Computed values

According to PBEsol, Nb₂CN (Pmm2) (+2% equibiaxial strain in (100)) has a mean density of states in a window of roughly ±0.2 eV centred on EF of 0.585 states/eV per atom and an avg. Fermi velocity vF of 3.470 10⁵ m/s.
At the PBEsol level, GeBi₂S₂Te₂ (Cm) (4 GPa) shows a volume of 26.6 Å^3/atom.
According to PBE+D3(BJ), ordered HfS₁.₅Se₀.₅ (P3m1) (+3% (0001) biaxial strain, out-of-plane dimension fixed) has an avg. NN distance rNN of 2.587 Å, a min. S–1NN distance of 2.557 Å and a maximum first-shell S–neighbour separation r_max of 2.572 Å.
At the r2SCAN level, CoNiSe₂ (P-3m1) (+1% equibiaxial strain in (0001)) shows a calculated band gap Eg of 0.00 eV.